First-principles data

amorphous gallium zinc oxide with an atomic Ga:Zn ratio of 1:1, O atom (of a hydroxyl; neighbours Ga at 1.86 Å (which has 4 O), Zn at 2.02 Å (4 O); H at 0.986 Å; 0.99 Å from the defect) at interstitial H (charge +1; as a hydroxyl; nearest metals Ga at 2.3 Å, Ga at 2.3 Å, Zn at 2.4 Å, Ga at 2.7 Å and Zn at 3.0 Å) by LAK on r2SCAN geometries (remark: such values missed their lab check; a learned potential made the glass; includes a lasting rearrangement of the glass; the sign means little, as η is near 1) => quadrupole coupling C_Q of ¹⁷O 5.86 MHz, field-gradient asymmetry η 0.94
TiAl3 (I4/mmm), I bound to the Ti vacancy, I coordination: 3 Ti + 9 Al, one Al atom shifted from Al site to Ti site by r²SCAN => shortest I-Ti distance 2.80 Å, shortest I-Al distance 2.83 Å, distance of I from the nearest ideal Al site (a vacated one) 0.10 Å
a Si dangling bond (backed by three C) near the interface of SiO2 on the polar faces of 4H-SiC, 0.8 Å into the 4H-SiC from interface 1, the Si face, (0001), of 4H-SiC against SiO2, total charge -1, reaction: Si-H → bare Si + H in a nearby bond by r²SCAN (remark: one path at one site in one model; more than one step, with one saddle converged; the same calculation in HSE06 missed its lab check) => energy of the transition state relative to the neutral passivated site alone and an electron at the conduction edge of 4H-SiC 3.86 eV
H2O2/F⁻ oxidation of the Si-Si bond in the silicon cluster model SiH2(OH)-SiH3, in water, stepwise oxidation by 1 molar preassociated etchant with 3 added explicit waters by PBE0-D3(BJ)/SMD//B3LYP-D4 (remark: this method missed its lab check) => Gibbs energy of the reactant complex relative to the separated reactants (25 °C) 7.5 kJ/mol, Gibbs energy of the first intermediate relative to the separated reactants (adduct, 25 °C) 39.9 kJ/mol, Gibbs energy of the second transition state relative to the separated reactants (2 H transfers, 25 °C) 43.3 kJ/mol, Gibbs energy of the second intermediate relative to the separated reactants (adduct, 25 °C) 37.2 kJ/mol, Gibbs energy of the third transition state relative to the separated reactants (Si-O forms, Si-Si breaks, O-O breaks and H transfer, 25 °C) 48.6 kJ/mol, Gibbs energy of the product complex relative to the separated reactants (25 °C) -500.9 kJ/mol
Sc2Al (P6_3/mmc), randomly located scandium vacancy defects (V_Sc), c = 5.9/100 per lattice site, or 9% relative to Sc sites only by r2SCAN on PBEsol geometries (remark: many defects may have changed form on relaxing) => density of states at the Fermi level 0.90 states/(eV atom)
bare Rh(111), ordered monolayer of the alkyne C20H38 (R-C≡CH → RCC* + ½ H2, R = octadecyl), 5.36 molecules per nm², 1 per cell by rev-vdW-DF2 (remark: this kind of calculation missed its lab check; such changes were mostly too negative) => change in work function on coating -1.58 eV
reaction RuCp2* → Ru(cyclo[CCHCHCHCH])(Cp)* + H* on Ru(10-15) precovered with 8.9 O per nm², 1.69 nm² of surface per periodic cell by rev-vdW-DF2 (remark: this method missed its lab check on clean surfaces' barriers; the layer has a lower arrangement that the search missed; the layer rearranges into a higher form than its reference, and a lower one may exist; the search may have missed a lower arrangement of the layer; it binds differently on the clean surface) => energy of the transition state less that on the clean surface, both relative to the gas 1.94 eV
FeCl2 bulk (C2/m), etch reaction FeCl2(s) + 2 CH4(g) → Fe(CH3)2(g) + 2 HCl(g) by HSE06-D3(BJ)//r2SCAN+rVV10 (remark: only r2SCAN+rVV10 has a lab check's verdict) => overall reaction energy per atom removed 6.45 eV